Ta3NbO10 in Pm by DFT-PBEsol => cell volume per atom 13.8 Å3/atom
MgSnTe2 in No. 187, at 4 GPa by rev-vdW-DF2 => cell volume per atom 34.0 Å3/atom
CGe4Sn3 in No. 156, -1.5% biaxial strain in the (10-10) plane by DFT (LDA) => cell volume per atom 22.2 Å3/atom
CdS3Sn4Te2 in No. 160 by PET-OMat-S (machine-learned potential) => cell volume per atom 27.3 Å3/atom